Calculated properties

Within DFT-r2SCAN, HfZrO4 [Pc] is found to have a lattice constant a of 5.068 Å, a lattice constant b of 5.043 Å, a lattice constant c of 5.254 Å, a density of 8.254 g/cm³, a mean distance to the nearest neighbour of 2.061 Å and a β of the conventional cell of 90.19 °.
Within DFT-PBE, Sn6As3I2Cl [C2/m] (at a pressure of 1.5 GPa) is found to have a lattice constant a of 7.392 Å, a lattice constant b of 12.84 Å, a lattice constant c of 7.837 Å, a density of 5.775 g/cm³, a mean distance to the nearest neighbour of 2.991 Å and a shortest distance from As to its first shell of neighbours of 2.882 Å.